Simulation summary

MnPO4 (space group C2221) by r²SCAN+rVV10 => shear modulus 26.3 GPa, Young's modulus 63 GPa
La3TlGe (space group P63/mmc) by r2SCAN => formation energy from the elements -0.64 eV/atom
copper(II) chloride (space group C2/c) by r2SCAN => formation energy from the elements -0.72 eV/atom [experiment: CuCl2 (C2/m): formation enthalpy = -220 kJ/mol (298 K)]
hexagonal barium chloride by HSE06 => calculated bandgap 5.84 eV
BaRh3Pb2 (space group P6/mmm) by r2SCAN => ρ 10.71 g/cc, cohesive energy per atom 4.31 eV/atom, D(E_F) 0.38 per eV per atom
LaWN3 (space group C2/m), no spin by r2SCAN => average volume per atom 19.5 Å^3/atom
Na2ZrGe2O7 (space group P-1) by r2SCAN => energy above the convex hull of competing phases -6 meV/atom
V7O6F2 (space group R-3m) by r²SCAN+U+rVV10 => calculated bandgap 2.61 eV